Computed values

| Compound | Theory | Remark | Binding energy of the free neutral atom to the sheet (positive if bound) [eV] |
|---|---|---|---|
| an adatom of Pd on free-standing monolayer 1T-HfS2 | hybrid DFT (HSE06) | not checked against measurements | 2.73 |